When a sheet of MoReS4 (+3% biaxial strain in its plane) is calculated with PBE, the vacuum work function is 4.36 eV.
When a sheet of ZrSnSe4 (+1% uniaxial strain in its plane, at right angles to a shortest lattice vector) is calculated with optB88-vdW, the vacuum work function is 6.23 eV.
When a sheet of VWS2Se2 (+1% uniaxial strain in its plane, at right angles to a shortest lattice vector) is calculated with PBE (remark: doubtful), the vacuum work function is 5.80 eV.
We ran PBEsol on an isolated sheet of molybdenum vanadium sulfide MoVS4 (uniaxial ΔL/L0 = -1% along the in-plane direction orthogonal to a shortest lattice vector) and found that its vacuum work function is 5.98 eV.
When an isolated sheet of VSTe is calculated with PBEsol (remark: doubtful), the vacuum work function is 4.69 eV.
We ran PBEsol on an isolated sheet of palladium aluminum iodide Pd5AlI2 and found that its vacuum work function is 4.31 eV.
We ran PBE on an isolated sheet of hafnium zirconium bismuth bromide HfZrBi2Br2 (ε_biax = +0.5% in plane) and found that its vacuum work function is 4.24 eV.
We ran PBEsol on an isolated sheet of zirconium molybdenum sulfide ZrMoS4 and found that its vacuum work function is 6.16 eV.
We ran PBE on a sheet of SnGeIn4Te8 and found that its vacuum work function is 5.04 eV.
When an isolated sheet of Zr2SSe3 (in the Mo2SSe3 lattice) is calculated with LDA (remark: doubtful), the vacuum work function is 5.64 eV.
When an isolated sheet of ZrMoSe2Te2 is calculated with HSEsol (remark: doubtful: this k-mesh is coarse for a metal), the vacuum work function is 4.78 eV.
We ran PBEsol on an isolated sheet of iron iodide FeI2 (uniaxially strained by +2% along a shortest lattice vector, transverse dimensions unchanged) and found that its vacuum work function is 4.91 eV.
We ran RPBE on an isolated sheet of HfSnSe2S2 (uniaxial ΔL/L0 = +1.6% along the in-plane direction orthogonal to a shortest lattice vector) (remark: doubtful) and found that its vacuum work function is 6.05 eV.
We ran PBEsol on an isolated sheet of tantalum molybdenum oxide TaMoO4 (ε_biax = -0.75% in plane) and found that its vacuum work function is 7.34 eV.
We ran PBEsol on an isolated sheet of titanium selenide TiSe2 (ε_biax = -1.5% in plane) and found that its vacuum work function is 5.31 eV.
We ran PBE on an isolated sheet of C (ε_biax = +2.4% in plane) and found that its vacuum work function is 4.45 eV.